DFT results

| crystal | case | functional | remark | result |
|---|---|---|---|---|
| Si in place of Al in the a-Al2O3 stack between W(110) electrodes, with an added 6.2 O/nm² | N = 8.8×10¹³ cm⁻², a-Al2O3 site coordinated to 4 O, 3.1 Å from the electrode's outermost plane at interface 1 | LAK | one site in one model; unstable Bader basins | number of electrons transferred from the defect to the electrode (Bader) 0.51; qB(Si), the net Bader charge 3.36 e |
| Si on Al's site in a stack of amorphous Al2O3 between TaN(001) electrodes with 4.8 more O per nm² | 2.9 Å from the electrode's outer plane at interface 1, at a site bonded to 4 O, 8.0×10¹³ per cm² | LAK | one site in one model | number of electrons transferred from the defect to the electrode (Bader) 0.42; qB(Si), the net Bader charge 3.33 e |
| O vacancy in a stack of orthorhombic Hf0.5Zr0.5O2 sandwiched between TiN(111) electrodes with an O excess of 5.6 nm⁻² | (1 Hf, 2 Zr)-coordinated site in the orthorhombic Hf0.5Zr0.5O2 film, 8.8 Å off the outer plane of electrode atoms at interface no. 2, 6.3×10¹³ defects per cm² | LAK | one site in one model | number of electrons transferred from the defect to the electrode (Bader) 0.00 |
| hydrogen interstitial in an amorphous SiO2 capacitor stack with Pt(111) electrodes | 1.7 Å from the outermost electrode layer at interface 1, areal density 9.9×10¹³ cm⁻² | DFT (r2SCAN) | one site in one model | number of electrons transferred from the defect to the electrode (Bader) 0.02; shortest bond distance from the H atom, to a neighboring Pt 1.54 Å; qB(H), the net Bader charge 0.03 e |
| interstitial-type O defect in an electrode/dielectric/electrode stack of TiN(111) and amorphous HfO2 with 5.2 more O per square nanometre | 1.3 Å from the outermost electrode layer at interface 1, areal density 8.6×10¹³ cm⁻² | LAK | one site in one model; the defect moves or rebonds away from this site | number of electrons transferred from the defect to the electrode (Bader) -0.77; qB(O), the net Bader charge -1.41 e |
| O vacancy in an O-enriched stack of amorphous Al2O3 between Mo(110) electrodes, 6.2 extra O per nm² | N = 8.9×10¹³ cm⁻², a-Al2O3 site coordinated to 3 Al, 6.0 Å from the electrode's outermost plane at interface 1 | LAK | one site in one model; unstable Bader basins | number of electrons transferred from the defect to the electrode (Bader) 0.91 |
| F at an interstitial site in a stack of orthorhombic Hf0.5Zr0.5O2 between two W(001) contacts | 1.9 Å from the outermost electrode layer at interface 1, areal density 7.5×10¹³ cm⁻² | LAK | one site in one model | number of electrons transferred from the defect to the electrode (Bader) -0.57; qB(F), the net Bader charge -0.84 e |
| Ti on Zr's site in a stack of monoclinic ZrO2(010) between TiN(001) electrodes with 5.5 more O per nm² | 3.1 Å from the electrode's outer plane at interface 1, in the monoclinic ZrO2, at a site bonded to 7 O, 9.2×10¹³ per cm² | hybrid DFT (HSE06) | one site in one model | number of electrons transferred from the defect to the electrode (Bader) -0.09; qB(Ti), the net Bader charge 2.41 e |
| N_O in the TaN(001)/m-HfO2(001)/TaN(001) stack | monoclinic HfO2 region, 8.9 Å away from the last atomic plane of the electrode at interface 1, bonded to 3×Hf, 7.5×10¹³ cm⁻² | hybrid DFT (HSE06) | one site in one model; unstable Bader basins | number of electrons transferred from the defect to the electrode (Bader) -0.37; qB(N), the net Bader charge -1.71 e |
| O vacancy in a Ti3AlC(001)/amorphous HfO2/Ti3AlC(001) stack | N = 7.2×10¹³ cm⁻², a-HfO2 site coordinated to 3 Hf, 3.6 Å from the electrode's outermost plane at interface 2 | LAK | one site in one model | number of electrons transferred from the defect to the electrode (Bader) -0.02 |
| F-for-O substitution in the amorphous HfO2 layer of an W(110)-electrode stack | N = 8.8×10¹³ cm⁻², 2.1 Å from the electrode's outermost plane at interface 1, site with 1 Hf and 3 W bonds | hybrid DFT (HSE06) | one site in one model; the defect moves or rebonds away from this site | number of electrons transferred from the defect to the electrode (Bader) 0.53; qB(F), the net Bader charge -0.83 e |
| N interstitial in a TiN(001)/amorphous Al2O3/TiN(001) stack | 1.7 Å from the outermost electrode layer at interface 1, areal density 8.6×10¹³ cm⁻² | LAK | one site in one model | number of electrons transferred from the defect to the electrode (Bader) -1.62; qB(N), the net Bader charge -1.88 e |
| Al in place of Si in the a-SiO2 stack between Ru(0001) electrodes, with an added 1.1 O/nm² | at interface 1, 2.6 Å from the electrode's outer plane, bonded to 4 O, 10.5×10¹³ per cm² | hybrid DFT (HSE06) | one site in one model; run without spin | number of electrons transferred from the defect to the electrode (Bader) -0.46; qB(Al), the net Bader charge 2.58 e |
| Ta in place of Si in the a-SiO2 stack between TaN(001) electrodes, with an added 4.0 O/nm² | at interface 1, 2.2 Å from the electrode's outer plane, bonded to 4 O, 8.0×10¹³ per cm² | DFT (PBEsol) | one site in one model; the defect moves or rebonds away from this site; includes another atom's leaving its site | number of electrons transferred from the defect to the electrode (Bader) 0.49; qB(Ta), the net Bader charge 2.83 e |
| boron interstitial in an amorphous HfO2 capacitor stack with Ru(0001) electrodes | 1.5 Å from the outermost electrode layer at interface 1, areal density 10.5×10¹³ cm⁻² | DFT (r2SCAN) | one site in one model | number of electrons transferred from the defect to the electrode (Bader) 0.26; shortest bond distance from the B atom, to a neighboring O 1.4 Å; qB(B), the net Bader charge 0.63 e |
| interstitial N in a TaC(001)/m-HfO2(001)/TaC(001) stack | 2.0 Å from the outermost electrode layer at interface 1, areal density 7.5×10¹³ cm⁻² | LAK | one site in one model; the defect moves or rebonds away from this site | number of electrons transferred from the defect to the electrode (Bader) -1.32; qB(N), the net Bader charge -1.68 e |